β-In0.25Ga1.75O3/β-Al1.25In0.25Ga0.5O3 on β-In0.25Ga1.75O3(010) | a dielectric-dependent hybrid+SOC | band offset CBM(second layer) − CBM(first layer): 0.925 eV | calculated Eg(first layer): 4.75 eV | calculated Eg(second layer): 5.76 eV
CdSe/Hg0.5Zn0.5Te on ZnTe(001) | HSE06+SOC | band offset CBM(second layer) − CBM(first layer): 0.373 eV | band offset VBM(first layer) − VBM(second layer): -1.07 eV | calculated Eg(first layer): 1.38 eV | calculated Eg(second layer): 0.685 eV
LaYScAlO₆(010) in Pc, monoclinic | r²SCAN | E_vac − E_VBM: 5.85 eV
hexagonal C(0001)/Mg₃Sb₂(101̄1) interface | r2SCAN+rVV10 with HSE06 band edges (remark: this method failed a lab check: a barrier's change between two metals on one substrate) | n-SBH: 0.751 eV | p-SBH: -0.233 eV